DFT results

| Crystal | Case | Method | Remark | Result |
|---|---|---|---|---|
| gas-phase reaction [NbF5]2 → 2 NbF5 | - | PBE0-D3(BJ) | not checked against measurements | reaction enthalpy for dissociation at 298 K 72.0 kJ mol⁻¹; entropy of reaction, ΔS<sub>rxn</sub> (T = 298 K, P = 1 bar) 173 J/(mol K) |
| atomic O adsorbed on bare WC(0001), ending in W | coverage 1.14 per nm² | RPBE | the same calculation in r2SCAN+rVV10 missed its lab check | adsorption energy, negative when adsorption is favourable -7.15 eV; adsorption energy using one-half the total energy of free O<sub>2</sub> as the zero -4.25 eV |
| w-Al<sub>0.75</sub>Sc<sub>0.25</sub>N:Gd with Gd at 4.17% of cation sites | zero external stress, random alloy modelled by one Al<sub>34</sub>Sc<sub>12</sub>Gd<sub>2</sub>N<sub>48</sub> SQS | r2SCAN+rVV10 | - | κ<sub>⊥</sub> (static, perpendicular to c, fixed strain) 9.46; ε<sub>33</sub>^S (static) 12.48 |
| reaction of aqueous Sb(OH)<sub>3</sub> with C<sub>4</sub>H<sub>6</sub>O<sub>6</sub> to form Sb(C<sub>4</sub>H<sub>4</sub>O<sub>6</sub>)(OH)(H<sub>2</sub>O)<sub>2</sub> | ligand, in any protonation state: L-tartrate | PBE0-D3(BJ)/SMD//B3LYP-D4 with 12 explicit outer waters | not checked against measurements, and ωB97M-V/SMD's mean absolute error on binding constants is 1.8 log units | log_10 K (25 °C) 4.7 |